First-principles data

Formula & Symmetry & Case & Functional & Remark & Result \\
\hline
methylated silica glass (SiCOH) with three Si atoms per methyl group (simulation cell Si30C10O55H30) & - & one H2 molecule, one amorphous cell, at the diffusion path's bottleneck, nearest atom 2.27 Å from its center in the gas-free matrix, minimum penetrant–matrix distance H–H 2.19 Å & r²SCAN+rVV10 & the glass is a bond-switching model; the gas only turns or shifts at the saddle; the top is approximate, as no saddle converged & distance covered in the barrier-crossing hop 0.3 angstrom; maximum displacement of any glass atom between the initial and final states of the hop 0.0 angstrom; activation energy for that single hop out of the shallower well (coarser computational settings) 0.17 eV; ΔE‡ for that one hop from the deeper to the shallower site (coarser settings) 0.18 eV \\
monoclinic HfO2 & P21/c & Si on Hf's site, in its lowest form at each charge & DFT-r2SCAN & not checked against measurements & lowest eigenvalue of the elastic dipole tensor in charge state 0 (positive for lattice expansion) -16.9 eV; median of the three elastic dipole tensor eigenvalues for the defect with charge 0 (positive when the crystal tends to expand) 3.8 eV; largest eigenvalue of the defect force-dipole tensor at charge 0 (positive when the defect expands the lattice) 6.2 eV \\
Si vacancy near the interface of SiO2 on 4H-SiC(11-20) & - & distance to interface 2: 6.8 Å, within 4H-SiC, site coordination: 4 C & DFT-HSE06 & one site in one model; the defect moves or rebonds away from this site; this method missed its lab check; includes rebonding & optical transition level for charge 0 → -1 above EV of 4H-SiC 2.96 eV; E(q = -1, geometry of q = 0) − E(q = -1, relaxed geometry) 0.86 eV; optical transition level for charge -1 → 0 above EV of 4H-SiC 1.04 eV; E(q = 0, geometry of q = -1) − E(q = 0, relaxed geometry) 1.06 eV; configuration coordinate displacement ΔQ for the 0/-1 transition 9.7 amu^½ Å \\
Mo(110), with half a layer of O in threefold hollows (2×1) & - & F atom (in C5HF6O2; bonded to C; one of 6 alike) of reacted hexafluoroacetylacetone (enol) (split into C5HF6O2 (on Mo) and H (on O)), coverage 0.89 per nm² & r²SCAN on r²SCAN+rVV10 geometries & other products may be lower & ground-state Bader charge of F -0.68 e; Bader atomic charge q(F) in the core-hole final state, hole charge counted 0.04 e; gain in QTAIM electron population of the adsorbate due to the core hole (exaggerates the charge transfer) 0.59; difference between the highest and lowest initial-state F 1s shifts of like atoms 0.32 eV \\
non-crystalline In-Ga oxide of metal composition In:Ga = 3:1 & - & O atom (neighbours In at 2.04 Å (which has 6 O), In at 2.09 Å (5 O), In at 2.13 Å (6 O); 3.0 Å from the defect) at an O vacancy (charge +1; the missing O was bonded to 1 In and 2 Ga; nearest metals Ga at 1.7 Å, Ga at 2.2 Å, In at 2.2 Å, In at 3.2 Å and Ga at 3.2 Å) & HSE06 on r²SCAN geometries & not checked against measurements; a learned potential made the glass; this form is never the stable one in HSE06 & isotropic hyperfine interaction constant of the ¹⁷O nucleus -30.9 MHz; principal value of A(¹⁷O) with the smallest magnitude -21.9 MHz; ¹⁷O hyperfine principal value (intermediate in magnitude) -22.0 MHz; principal ¹⁷O hyperfine coupling constant of largest magnitude -48.7 MHz \\
amorphous InGaZnO4 bearing 6.9 OH groups per square nanometer & - & N atom (in C11H24N3Zr; bonded to H, 2 C and Zr; donating an H bond to O) of reacted ZrCp(NMe2)3 (turned into C11H24N3Zr (with H from the slab, on Ga and O)), coverage 0.86 × 10¹⁴ cm⁻² & PBEsol ΔSCF on r²SCAN+rVV10 geometries & not checked against measurements; one small patch, and a learned potential made the glass; the surface is metastable, as it has a lower form; other products may be lower & ΔEB(N 1s) vs. gas-phase CpZr[N(CH3)2]3 (N bonded to 2 C and Zr) 1.84 eV \\
rock-salt TaC & Fm-3m & Mo on Ta's site & RPBE & not checked against measurements & elastic dipole P, with Pij = P δij (positive for expansion of the host) -2.8 eV \\
hydrogen segregated at the Rh(111)∥N-terminated wz-AlN(000-1) coincidence interface & - & one solute atom per 0.75 nm², with AlN strained -0.1% and -0.1% to fit a 4:3 surface-cell match at 30° rotation & RPBE & not checked against measurements; an idealized interface, with no sites tried inside the AlN & E_seg,min (from a bulk Rh interstitial site, negative if bound) -0.13 eV \\
reaction Ta((CH3)3CN)(N(CH3)2)(NH2)* → Ta((CH3)3CN)(N(CH3)2)* + NH2* on N-terminated ε-TaN(10-11) & - & - & optB88-vdW//rev-vdW-DF2 & the same calculation in rev-vdW-DF2 missed its lab check & Ea from the adsorbed reactant 0.97 eV \\
amorphous SiOₓ with x = 1.75 (modelled as Si40O70) & - & reaction Si-O + NH3 → Si-NH2 + H-O of one molecule with one Si-O bond, at one 1.63 Å bond picked for a low product, with the attacked Si bonded to 4 O, and the leaving O to 2 Si at an angle of 139° to the bond, before the molecule comes & r²SCAN+rVV10 & the glass is a bond-switching model & Bader charge on the attacked Si atom 3.26 e; Bader charge on the leaving O atom -1.63 e \\
amorphous multicomponent oxide with In, Ga and Zn cations in a mole ratio of 3:2:1 & - & O atom (bonded to 1 In, 1 Ga and 2 Zn; 2.38 Å from the defect) at interstitial H (charge -1; as H on metal; nearest metals Zn at 1.8 Å, In at 1.9 Å, Ga at 2.9 Å, Zn at 3.1 Å and In at 3.1 Å) & HSE06 on r²SCAN geometries & such values missed their lab check; a learned potential made the glass; usually not the lowest form at this charge & ¹⁷O C_Q -3.06 MHz \\
the reaction Ti(CH3CH(CH3)O)4(NH2)* + H* → Ti(CH3CH(CH3)O)3(NH2)* + CH3CH(CH3)OH* on N/Ti-terminated TiN(100) & - & - & harmonic transition-state theory on RPBE//rev-vdW-DF2 & the saddle is only one stage's, and another may be higher; the barrier may be too low, as DFT didn't follow the whole path; DFT didn't follow the whole path & lg(kf/s⁻¹) at 200 °C, site-normalised, unit coverages 1.5; lg(kf/s⁻¹) at 300 °C, site-normalised, unit coverages 3.7; lg(kf/s⁻¹) at 400 °C, site-normalised, unit coverages 5.2; log₁₀(k_−1/s⁻¹), reverse step, per site with θ = 1 for each reacting adsorbate, T = 300 °C 4.4 \\
the aqueous cleavage of the Si-Si bond of SiH2(OH)-SiH2SiH3 (a cluster model of silicon) by OH⁻ & - & 3 further explicit waters, etchant at 1 mol/L, associative path & r²SCAN-D4/SMD//B3LYP-D4 & this method missed its lab check; the change with temperature is unreliable & log10 of the Eyring rate constant per bond (s⁻¹) at 80 °C and 1 M etchant 5.4 \\
bare Ru(0001) & - & reaction [C4H7O]* + Ru(PhEt)(Et-chd) → [C4H7O]Ru(PhEt)* + Et-chd (Ru(PhEt)(Et-chd) = (1-ethyl-1,4-cyclohexadiene)(ethylbenzene)ruthenium) at a full inhibitor layer of butanal (bound by butanal → C4H7O* + ½ H2; 3.8 per nm²), 1.57 nm² cell & rev-vdW-DF2//r²SCAN+rVV10 & not checked against measurements & net reaction energy with reactants and products at infinite separation 1.21 eV \\
Bi3SbTe6 & R-3m & interstitial Al, an ordered alloy, in the growth that favours it most, with chemical potentials relative to the elements of -1.02 eV for Al & r²SCAN+rVV10 with HSE06 band edges & a lower state may be missing; not checked against measurements & E_form at the VBM (q = +3) 0.02 eV; E_form at the VBM (q = +1) 0.78 eV; formation energy with the Fermi level at midgap 1.06 eV \\
AlN & - & B on the Al site (B_Al), charge +1, spin 1/2, about Cs symmetry, nucleus: N with 3 Al at 1.88 to 1.90 Å, with the most spin & DD-PBE0 on HSE06 geometries & - & a_iso(¹⁴N) 24.0 MHz; b(¹⁴N) in A∥ = a + 2b 36.9 MHz; quadrupolar coupling constant CQ for nitrogen-14 5.85 MHz; net spin within the atom's Voronoi cell 0.811 electrons \\
amorphous Si3N4 functionalized with fluorine at 4.3 atoms/nm² and NH at 4.3 groups/nm² & - & butanethiol adsorbed, surface cell area 1.16 nm² & transition-state theory on HSE06-D3(BJ)//r²SCAN+rVV10 & not checked against measurements; one patch of a glass that a learned potential made; the slab has a lower form & Arrhenius Ea for molecular desorption at 250 °C 0.68 eV; log10 of the molecular desorption rate constant in s⁻¹ at 150 °C 8.6; log10 of the molecular desorption rate constant in s⁻¹ at 250 °C 10.2; log10 of the molecular desorption rate constant in s⁻¹ at 350 °C 11.2; log10 of the molecular desorption rate constant in s⁻¹ at 450 °C 11.9 \\
gas-phase reaction AlHBr2 → AlBr + HBr & - & - & r²SCAN-D4//PBE0-D3(BJ) & the same calculation in ωB97M-V missed its lab check on main-group barriers & ΔH‡_298 (single step) 250.1 kJ mol⁻¹ \\
the reactant complex of the gas-phase reaction Hf(CH3)2Cp2 + Si(O)(OSiH3)2 → Hf(OSi(CH3)(OSiH3)2)(CH3)Cp2 & - & singlet; second reactant: a molecular model of a silanone, which is an Si=O; surface modeled: silica & ωB97M-V//ωB97X-D3(BJ) & not checked against measurements & ΔH(298 K) relative to separated reactants -90.5 kJ mol⁻¹ \\
diamond cubic Si & Fd-3m & Ga on Si's site next to interstitial C, charge 0, spin 1/2, about C2v symmetry, nucleus: Si with 4 Si at 2.36 to 2.37 Å, 4.95 Å from the atom with the most spin, mean of 4 alike & PBEsol on HSE06 geometries & the isotropic part lacks core polarization & isotropic hyperfine constant a(²⁹Si) -7.44 MHz; ²⁹Si anisotropic hyperfine parameter b (with A∥ = a + 2b) -0.37 MHz \\
In/1H-MoS2 free-standing monolayer with a four-S vacancy cluster made of two adjacent empty columns (one In atom) & - & - & rev-vdW-DF2 on r²SCAN+rVV10 geometries & the same calculation in r2SCAN+rVV10 missed its lab check & binding strength at the deepest site, measured from the isolated atom (positive if bound) 2.68 eV; transition-state energy relative to the isolated atom, for passage through the sheet 0.42 eV; lowest-energy-site energy with respect to an adatom on the pristine monolayer -1.41 eV; ΔETS for passing through the sheet (ref. adatom on pristine sheet) 1.70 eV \\
gaseous SiMeCl3 & - & name: trichloro(methyl)silane & binary-encounter-Bethe (BEB) theory on Hartree-Fock orbitals with an ωB97M-V threshold & not checked against measurements & 12 eV total electron ionisation (EI) cross-section 0.0883 Å²; 15 eV total electron ionisation (EI) cross-section 1.29 Å²; 20 eV total electron ionisation (EI) cross-section 4.77 Å²; 30 eV total electron ionisation (EI) cross-section 9.66 Å²; 50 eV total electron ionisation (EI) cross-section 13.6 Å²; 70 eV total electron ionisation (EI) cross-section 14.4 Å² \\
clean Ge(001)-(2×1) & - & reaction B (adatom) + Ge (top layer) → B (top layer) + Ge (adatom) (incorporation of an adatom), 2.56 nm² supercell & RPBE//r²SCAN+rVV10 & not checked against measurements; includes a rearrangement of the surface & incorporation energy E_inc, negative for favourable incorporation -0.98 eV \\
clean C54-TiSi2(001) & - & reaction [C6H6N]* + HfCl4 → Cl* + [C6H6N]HfCl3 at a full inhibitor layer of aniline (bound by aniline → C6H6N* + H*; 4.5 per nm²), less one molecule per cell,, supercell area 1.57 nm², p_gas = 10 Pa & transition-state theory on r²SCAN+rVV10 & not checked against measurements; from a constrained structure, not a true saddle; the products lie above the transition state; the slab has a lower form; with estimated vibrations & Arrhenius activation energy of the surface reaction starting from the adsorbed state at 250 °C 0.57 eV; log10(A / s⁻¹) for the reaction from the adsorbed state at 250 °C 13.1; log10 k_fwd (k_fwd in s⁻¹, adsorbed reactant) at 250 °C 7.6; log10 of the reactive sticking probability at 250 °C -3.9 \\
tetragonal HfO2 in P42/nmc with Gd at 6.25% and Ce at 3.12% of the cation sites and O vacancies at 1.56% of the O sites for charge neutrality & - & zero pressure, one Hf29Gd2CeO63 SQS & r²SCAN+rVV10 & not checked against measurements; the tetragonal cell is distorted, and is tetragonal only on average; the cell is held, and may deform if free & average high-frequency dielectric constant ε∞ 4.79 \\
aqueous [CrF3(OH)(H2O)2]⁻ ion & - & octahedral, S = 3/2 & ωB97M-V/SMD//B3LYP-D4 with no outer waters & - & min. Cr-F Wiberg bond order (WBO) 0.42; WBI_max(Cr–F) 0.47; Cr-OH bond order (Wiberg) 0.58; minimum Cr–water Wiberg bond order 0.21; Cr–H₂O Wiberg bond order (highest value) 0.23 \\
vitreous ZrSiO4 & - & reaction Zr-O + H2O → Zr-OH + H-O of one molecule with one Zr-O bond, single reaction site picked for a low TS: breaking bond 2.09 Å, first shell of attacked Zr 5 O, first shell of leaving O 3 Zr, angles to the bond at leaving atom 98° and 149° & PBE0-D3(BJ) on r²SCAN+rVV10 geometries & barely checked against measurements; a learned potential made the glass; other bonds change too; probably about 0.2 eV too low, to judge by coupled cluster on molecules; the search is unsure in glasses with a metal; the attacked bond doesn't fully break & E(TS) − E(free molecule) − E(empty glass) -0.81 eV; Ea (from the molecule's lowest state next to the bond) 0.46 eV \\
amorphous multicomponent oxide with In, Ga and Zn cations in a mole ratio of 10:1:1 & - & O atom (bonded to 3 In; 2.26 Å from the defect) at an O vacancy holding two H (charge +2; as one H on metal and a hydroxyl; the missing O was bonded to 4 In; nearest metals In at 2.1 Å, In at 2.2 Å, In at 2.3 Å, In at 2.3 Å and In at 3.4 Å) & LAK on r²SCAN geometries & such values missed their lab check; a learned potential made the glass & ¹⁷O C_Q 2.48 MHz \\
2H-WSe2 & P63/mmc & Cl on Se's site, 2H polytype, at the measured lattice, charge +1, atom: W with 1 Cl at 2.47 Å and 5 Se at 2.51 to 2.53 Å, 2.5 Å from the defect & HSE06 ΔSCF on r²SCAN geometries & such values missed their lab check, which had only other elements & W 4f XPS chemical shift relative to the defect-free host 0.66 eV \\
α-quartz SiO2 & - & O–H defect pair (O_i–H_i), charge 0, C1 symmetry, local vibrational mode: the highest of 2, mainly a stretch of O-H & DFT-r2SCAN & - & harmonic vibrational wavenumber 3540 cm-1; harmonic wavenumber with deuterium substituted for the hydrogen atom of the defect 2580 cm-1; ¹⁸O-labelled mode wavenumber in the harmonic approximation (label replacing the ¹⁶O of the defect) 3528 cm-1 \\
rocksalt MgO & - & (111) film, +1% epitaxial strain, R-3m structure & DFT (LDA) & not checked against measurements & calculated band gap Eg 4.81 eV \\
hexagonal La2O3 & P-3m1 & Cr on the La site (Cr_La), lowest-energy configuration for each charge state & DD-r²SCAN & the supercell may bias an open shell's anisotropy; not checked against measurements & lowest eigenvalue of the elastic dipole tensor in charge state 0 (positive for lattice expansion) -10.1 eV; median of the three elastic dipole tensor eigenvalues for the defect with charge 0 (positive when the crystal tends to expand) -7.1 eV; largest eigenvalue of the defect force-dipole tensor at charge 0 (positive when the defect expands the lattice) -0.1 eV \\